{"formula": "cubic zirconium silicate (ZrSiO4)", "sg": "F-43m, #216", "xc": "GLLB-SC", "calculated band gap [eV]": 9.11, "experiment": "ZrSiO4 (amorphous): band gap 6.0 eV"}
{"formula": "MgAgAs-type TiPtGe", "xc": "hybrid DFT (HSE06)", "calculated band gap [eV]": 1.59}